Computed values

compound, symmetry, theory, result
Sr8Mn3RuO16, I4/mmm, r2SCAN+U, first-neighbor distance r(Ru–O) 1.92 angstrom; first-neighbor distance r(Mn–O) 1.93 angstrom; first-neighbor distance r(Sr–O) 2.43 angstrom
Sc3Co2Ge4, C2/m, DFT (r2SCAN), elastic constant C44 61.2 GPa; elastic constant C55 56.3 GPa; elastic constant C66 83.9 GPa; elastic constant C15 1.2 GPa; elastic constant C25 10.9 GPa; elastic constant C35 -26.1 GPa
HfMn2Ga4, I4/mmm, DFT (r2SCAN), K_0 99 GPa
Ba2BeUS5, Cmc21, r2SCAN+rVV10, electron effective mass m_e* along the a direction 3.7 m_0; m_e* along c 50 m_0
MgHfPt2, Fm-3m, DFT (r2SCAN), Im ε_inter at ħω = 3 eV 7.0; Im ε_inter at ħω = 5 eV 9.2
YPdPtAu, Pmmm, DFT (r2SCAN), maximum ρλ over the transport axes 56.3 ×10⁻¹⁶ Ω m²
La3Mg3IrAu2, P-62m, DFT (r2SCAN), bare conduction-electron plasma energy E_p 3.64 eV; minimum unscreened plasma energy over polarizations 3.16 eV; ħω of the lowest plasmon 11.45 eV; −ε_1/ε_2 at 633 nm 0.58; total solar absorptance of an opaque surface 39 %; daylight transmittance of a 10 nm film 36 %
Cs2PoF6, P-3m1, DFT (r2SCAN), density of states effective mass for electrons 2.8 m_0; N_c at 300 K 1.2e+20 cm^-3; spacing of the two lowest CBs 0.78 eV; hole mass 18 m_0; m_h* (DOS) 24 m_0; valence band effective density of states N_v at 300 K 3e+21 cm^-3
Hf3O, P6322, DFT (r2SCAN), mean atoms-in-molecules (AIM) basin volume for Hf 19.6 Å^3; mean atoms-in-molecules (AIM) basin volume for O 9.8 Å^3
Fe3Co2Ni3, Immm, DFT (r2SCAN), CIELAB lightness L* 83; a* (CIELAB colour) -1; b* (CIELAB color) 3; chroma (C*_ab) 3
Sr4Pt4Si, P42/n, DFT (r2SCAN), bare conduction-electron plasma energy E_p 2.61 eV; minimum unscreened plasma energy over polarizations 2.52 eV; −ε_1/ε_2 at 633 nm 0.19; total solar absorptance of an opaque surface 46 %; daylight transmittance of a 10 nm film 38 %; hyperbolic spectral bandwidth Δ(ħω) 0.00 eV
Hf5Mn4Rh, P4/mmm, DFT (r2SCAN), K_0 131 GPa